Within r2SCAN+rVV10, RhH3 (rhodium hydride) (Cmcm) is found to have an interlayer sliding barrier of 0.36 meV/Å^2 and a sliding energy barrier (higher value if there are two interlayer gaps) of 0.36 meV/Å^2.